{"formula": "(10-10) MgPb2S3 surface", "sg": "P-3m1, no. 164", "case": "13.8 Å film", "xc": "GGA-PBEsol", "ionization energy [eV]": 4.71}